DFT results

HSE06 hybrid DFT gives tetragonal PdPtRhV [P4mm] a heat of formation of -0.42 eV per atom.
r2SCAN meta-GGA gives cubic PtBa4 [Pm-3m] a N(E) within ~0.2 eV of E_F of 0.749 states/eV per atom, a G_VRH of 10.13 GPa, an E_VRH of 25.50 GPa, a stiffness matrix element C11 of 32.21 GPa, a stiffness matrix element C12 of 10.31 GPa and a stiffness matrix element C44 of 9.62 GPa.
N12 gives triclinic C4H5IN2O [P-1] (-1.5% biaxial strain parallel to (010)) a direction-averaged hole mass m_h (harmonic mean) of 3.140 m_0.
WC predicts that ScHf4Fe5 [P4/mmm] has a N(E) within ~0.2 eV of E_F of 0.396 states/eV per atom.